We ran DD-r²SCANH with spin-orbit coupling on SrSiN$_{2}$ [P2$_{1}$/c] and found that its energy by which the lowest direct gap exceeds the band gap with the DD-r2SCANH functional is 0.15 eV.
We ran DFT-r2SCAN on interstitial H in Rh2BeSi [Fm-3m] and found that its single-atom hydrogen binding energy in the host is -1.89 eV, its volume occupied by a single inserted H atom is 4.4 Å^3 and its M$_{tot}$(host cell + one H atom) − M$_{tot}$(host cell) is 0.00 Bohr magnetons.
When the −2%-strained heterostructure on GaN with a 7 ML AlN layer, a 3 ML GaN layer, Zr on top and In incorporated in channel monolayer 2 is calculated with PBE (remark: planes in order from the GaN), the n$_{s}$ is 13.3 10¹²/cm², the minimum intralayer buckling δ$_{min}$ of the nitride planes is 0.61 Å, the 2D electron gas depth is 3.84 Å and the subband level spacing ΔE$_{sub}$ is 0.990 eV.
When Ta$_{3}$MnIn$_{2}$ [P4mm] is calculated with DFT-r2SCAN, the atomic volume is 18.6 Å3/atom.
We ran DFT-r2SCAN on Ni$_{4}$GeSi [P-62m] and found that its calculated density is 8.16 g/cm3, its formation energy with respect to competing phases is 2 meV per atom, its crystal binding energy relative to isolated atoms is 4.93 eV atom⁻¹ and its total DOS at the Fermi energy is 0.24 per eV per atom.
We ran r²SCAN on germanium-doped AlSb containing 12 mol% AlAs, with a dopant concentration of 10^19.3 cm⁻³, grown at 800 °C and anion share 0 and found that its log10 of the hole concentration in cm⁻³ is 19.30, its decimal logarithm of the solubility in atoms per cubic centimetre is 20.18 and its supersaturation (μ − μ$_{sat}$) is -0.408 eV.
When MoS$_{2}$–WS$_{2}$ alloy (50% WS$_{2}$) doped with Nb to 10^20.7 cm⁻³, grown at 925 °C, anion share 0.88 and a hydrogen partial pressure of 10^−3.5 bar, with a post-growth anneal at 425 °C is calculated with HSE06 defect energies with mass action (remark: hydrogen from H2 or its compound with the anion, whichever gives it the lower chemical potential), the log10 of the hole concentration in cm⁻³ is 20.70, the decimal logarithm of the solubility in atoms per cubic centimetre is 20.57 and the supersaturation (μ − μ$_{sat}$) is 0.0899 eV.
When TlTeF$_{5}$ [Pnma] is calculated with DFT-r2SCAN, the formation energy per atom is -2.22 eV atom⁻¹.
When LaMg$_{3}$P$_{3}$ [Pnma] is calculated with r²SCAN+rVV10, the magnetic moment per atom is 0.00 μ_B/atom.
When BaHfSi3O9 [P-6c2] is calculated with DFT-r2SCAN, the calculated electronic band gap is 5.34 eV.
When LaNiCu (10-11) [P-6m2] is calculated with DFT-PBE, the NH$_{3}$ dissociation barrier starting from the gas-phase molecule (PBE) is 0.18 eV, the activation energy for dissociation of adsorbed NH$_{3}$ (PBE) is 0.80 eV, the transition-state energy for NH$_{3}$ dissociation (PBE) is 0.18 eV, the non-dissociative adsorption energy of NH$_{3}$ calculated with the PBE functional is -0.62 eV and the PBE energy of NH$_{3}$ fragments co-adsorbed on neighbouring sites is -0.94 eV.
We ran DFT-r2SCAN on BaReOsP$_{2}$ (0 0 1) [I-4m2] and found that its surface energy γ is 0.79 J/m2.
We ran DFT-r2SCAN on Th2Ni2B3C2 [Cmcm] and found that its formation energy per atom is -0.53 eV atom⁻¹.
When NaGe$_{2}$N$_{3}$ [Cm] is calculated with DFT-HSE06, the calculated electronic band gap is 3.67 eV.
Experiment gives SnS2 (P-3m1) an ionisation energy of 6.54 eV. When 2H-tin disulfide (0001) is calculated with r²SCAN+rVV10, the VBM depth below vacuum is 7.08 eV.
When $\mathrm{N_{O}}$ in Al$_{4}$SiO$_{4}$ [Cmc2$_{1}$] is calculated with the study of a defect (r²SCAN, against HSE06's band edges, with one trapped carrier's self-interaction removed), the formation energy of the defect with the Fermi level at mid-gap, under growth conditions that favour it is 1.29 eV.